Simulation summary

| Compound | Space group | Method | Remark | Heat of formation [eV/atom] |
|---|---|---|---|---|
| Rb2CN2 | C2/m | LDA | doubtful: it includes the strain energy of another functional's geometry | -0.61 |
| HfTiNbSn | P4mm | PBEsol | - | -0.30 |
| tetragonal La4SnS3 | I4/mmm | HSE06 | - | -1.96 |
| monoclinic Na2BiInS4 | P2/m | r²SCAN | - | -0.99 |
| rhombohedral MgTl2Te4 | R-3m | HSE06+D3(BJ) | - | -0.33 |
| rhombohedral Ba2BiI | R-3m | SG4 | - | -1.35 |
| tetragonal Nb4CuSn | I422 | r²SCAN | - | 0.04 |
| BaMgZn | P4/nmm | HSE06 | doubtful: it includes the strain energy of another functional's geometry | -0.14 |
| orthorhombic ZnGa2SiN4 | Pmm2 | optPBE-vdW | - | -0.61 |
| BaCu2GeS3Se | P1 | r2SCAN+D3(BJ) | - | -0.93 |
| monoclinic Sr6S5Se | C2/m | optB88-vdW | doubtful: it includes the strain energy of another functional's geometry | -2.39 |
| Zr4Ta4CuAu3 | I4mm | HSE06 | - | -0.27 |